r²SCAN gives LaCu$_6$Ga$_6$ (#71) a mean atoms-in-molecules (AIM) basin volume for La of 20.3 Å³, a mean atoms-in-molecules (AIM) basin volume for Cu of 13.3 Å³ and a mean atoms-in-molecules (AIM) basin volume for Ga of 15.5 Å³. r²SCAN gives CsLiMnS2 (I-4m2) a mean atoms-in-molecules (AIM) basin volume for Cs of 36.0 Å³, a mean atoms-in-molecules (AIM) basin volume for Li of 3.3 Å³, a mean atoms-in-molecules (AIM) basin volume for Mn of 14.0 Å³ and a mean atoms-in-molecules (AIM) basin volume for S of 33.4 Å³.